Calculated properties

RPBE//rev-vdW-DF2 predicts that I loss from adsorbed AlI3 to give AlI2* and I* on the Al/Sc termination of Al3Sc(111) after preadsorption of 4.3 N(CH3)2/nm² (1.16 nm² surface supercell) (remark: the layer rearranges into a higher form than its reference, and a lower one may exist; it binds differently on the clean surface) has an E_TS(covered) − E_TS(clean), both relative to the gas phase of 2.59 eV.
optB88-vdW//rev-vdW-DF2 predicts that CH3CH(CH3)OH(a) → CH3CH(CH2)OH(a) + H(a) on Ru(0001) precovered with 2.9 trimethylenemethane/nm² (1.02 nm² cell, tmm: trimethylenemethane) (remark: the same calculation in rev-vdW-DF2 missed its lab check on clean surfaces' barriers; it binds differently on the clean surface) has an E_TS(covered) − E_TS(clean), both relative to the gas phase of 1.28 eV.
optB88-vdW//rev-vdW-DF2 predicts that the reaction Cu(dmap)2* → Cu(CH3N(CH3)CH2C(CH3)O)(dmap)* + H* on Al-terminated θ-CuAl2(001) precovered with 16.4 H per nm² (1.83 nm² cell, dmap: 1-dimethylamino-2-propoxide) (remark: the same calculation in rev-vdW-DF2 missed its lab check on clean surfaces' barriers; the saddle has no imaginary mode on a rigid slab; the surface itself rearranges; the layer rearranges into a higher form than its reference, and a lower one may exist; may include a further rebuilding of the surface; the clean surface was searched harder than the layer) has an E_TS(covered) − E_TS(clean), both relative to the gas phase of 1.83 eV.
rev-vdW-DF2 predicts that the reaction MoO2F2* → MoOF2* + O* on Mo(110) precovered with 7.1 CH3 per nm² (1.12 nm² cell) (remark: this method missed its lab check on clean surfaces' barriers; the clean surface was searched harder than the layer) has an E_TS(covered) − E_TS(clean), both relative to the gas phase of 1.66 eV.
optB88-vdW//rev-vdW-DF2 gives the reaction HCOOH* → HCO* + OH* on Ir(211) precovered with 1.6 (MeCp) per nm² (1.82 nm² surface supercell) (remark: the same calculation in rev-vdW-DF2 missed its lab check on clean surfaces' barriers; the clean surface's cell may differ in width) an E_TS(covered) − E_TS(clean), both relative to the gas phase of -0.02 eV.
RPBE//rev-vdW-DF2 gives SiH2I2* dissociation to SiH2I* + I* over Si-precovered, Si-terminated TaSi2(10-12) (11.8 adatoms/nm²) (1.53 nm² surface supercell) (remark: it binds differently on the clean surface) an E_TS(covered) − E_TS(clean), both relative to the gas phase of 0.91 eV.
RPBE//rev-vdW-DF2 gives the reaction Ni(CH2CHCH2)(Cp)* → Ni(Cp)* + CH2CHCH2* on Ni/Si-terminated NiSi(111) precovered with 5.2 Cl per nm² (1.16 nm² surface supercell) (remark: the layer rearranges into a higher form than its reference, and a lower one may exist; the search may have missed a lower arrangement of the layer; it binds differently on the clean surface) an E_TS(covered) − E_TS(clean), both relative to the gas phase of 2.43 eV.
optB88-vdW//rev-vdW-DF2 predicts that the reaction SiF* → F* + Si* on Si-terminated tetragonal WSi2(112) precovered with 16.9 Si per nm² (1.24 nm² surface supercell) (remark: the same calculation in rev-vdW-DF2 missed its lab check on clean surfaces' barriers; the layer has a lower arrangement that the search missed; the surface itself rearranges; counts from the reactant's rearranged layer) has an E_TS(covered) − E_TS(clean), both relative to the gas phase of -0.02 eV.
RPBE//rev-vdW-DF2 gives MoO2Cl2* + H* → MoO2Cl* + HCl* on Si-terminated Mo3Si(110) with a H precoverage of 14.8 per nm² (1.35 nm² surface supercell) (remark: the layer rearranges into a higher form than its reference, and a lower one may exist) an E_TS(covered) − E_TS(clean), both relative to the gas phase of 0.37 eV.
optB88-vdW//rev-vdW-DF2 gives CH3CH2I* dissociating to C2H5* + I* on Rh(111) at 2.5 Me-amd/nm² (1.57 nm² cell, Me-amd: N,N'-dimethylacetamidinate) (remark: the same calculation in rev-vdW-DF2 missed its lab check on clean surfaces' barriers; the clean surface's cell may differ in width) an E_TS(covered) − E_TS(clean), both relative to the gas phase of 0.21 eV.
r2SCAN+rVV10//rev-vdW-DF2 predicts that the reaction Ti(N(CH3)2)3(Cp)* → Ti(N(CH3)2)3* + (Cp)* on Si-terminated C54-TiSi2(111) precovered with 17.6 Ti per nm² (1.82 nm² surface supercell) (remark: the same calculation in rev-vdW-DF2 missed its lab check on clean surfaces' barriers; the program warned about an electronic state; it binds differently on the clean surface; the top lies below the separated reactants or products) has an E_TS(covered) − E_TS(clean), both relative to the gas phase of -3.72 eV.
r2SCAN+rVV10//rev-vdW-DF2 gives Si2Cl6* → 2 SiCl3* on Cl-precovered, Si-terminated NiSi2(111) (7.8 Cl nm⁻²) (1.15 nm² surface supercell) (remark: the same calculation in rev-vdW-DF2 missed its lab check on clean surfaces' barriers; only an estimate, as no saddle converged; the clean surface's value is doubtful; it binds differently on the clean surface) an E_TS(covered) − E_TS(clean), both relative to the gas phase of 1.91 eV.